Simulation summary

Task: estimate the r2SCAN+D3(BJ) result for Bi2SeTe2 in #12.
Answer: a-axis length 7.452 angstrom, lattice parameter b 4.301 angstrom, length of lattice vector c 10.58 angstrom, mass density 7.575 g cm⁻³, average nearest-neighbor distance 3.050 angstrom and average distance d_avg from Se to the 6 nearest atoms 3.095 angstrom
As measured, Bi2SeTe2 (kawazulite, R-3m) has a density of 8.08 g/cm³ (calculated from X-ray cell).

Q: What does r2SCAN+SOC give for Cu3IrMg4 in #123?
A: The DOS within ~0.2 eV of EF is 0.385 states/eV per atom.